Within r2SCAN+rVV10//rev-vdW-DF2, an adlayer of dmap on Ni/Si-terminated NiSi(010) (axes b < a < c) (1.73 nm² cell, dmap: 1-dimethylamino-2-propoxide) (remark: not checked against measurements) is found to have an integral formation energy per adsorbate at 0.6 nm⁻² coverage, vs. CH4(g), H2O(g), NH3(g) and H2(g) of 2.37 eV, an integral formation energy per adsorbate at 1.2 nm⁻² coverage, vs. CH4(g), H2O(g), NH3(g) and H2(g) of 2.41 eV, an integral formation energy per adsorbate at 1.7 nm⁻² coverage, vs. CH4(g), H2O(g), NH3(g) and H2(g) of 2.67 eV, an integral formation energy per adsorbate at 2.3 nm⁻² coverage, vs. CH4(g), H2O(g), NH3(g) and H2(g) of 2.88 eV, an integral formation energy per adsorbate at 2.9 nm⁻² coverage, vs. CH4(g), H2O(g), NH3(g) and H2(g) of 3.15 eV and an integral formation energy per adsorbate at 3.5 nm⁻² coverage, vs. CH4(g), H2O(g), NH3(g) and H2(g) of 3.38 eV.

Within rev-vdW-DF2, an adlayer of atomic Br on Al-terminated D023-ZrAl3(110) (1.47 nm² cell) (remark: not checked against measurements) is found to have an E_f per adsorbate at 0.7 nm⁻² (average, referenced to Br2(g)) of -2.38 eV, an E_f per adsorbate at 2.7 nm⁻² (average, referenced to Br2(g)) of -2.28 eV, an E_f per adsorbate at 4.1 nm⁻² (average, referenced to Br2(g)) of -2.18 eV, an E_f per adsorbate at 5.4 nm⁻² (average, referenced to Br2(g)) of -2.08 eV, an E_f per adsorbate at 6.8 nm⁻² (average, referenced to Br2(g)) of -2.01 eV and an E_f per adsorbate at 8.2 nm⁻² (average, referenced to Br2(g)) of -1.89 eV.

Within RPBE//rev-vdW-DF2, C adlayer on θ-CuAl2(101) (Al/Cu termination) (supercell area of 1.41 nm²) (remark: not checked against measurements; the surface itself rearranges) is found to have an adlayer formation energy per adsorbate at 0.7/nm², with gaseous CH4 and H2 as reference states of 2.52 eV.

an adlayer of Cp on Si/Ti-terminated C54-TiSi2(131) (axes a < b < c) (supercell area of 1.84 nm²) was studied in optB88-vdW//rev-vdW-DF2 (remark: not checked against measurements), where its adlayer formation energy per adsorbate at 3.8/nm², with gaseous CH4 and H2 as reference states equals 4.81 eV and its adlayer formation energy per adsorbate at 4.3/nm², with gaseous CH4 and H2 as reference states equals 5.09 eV.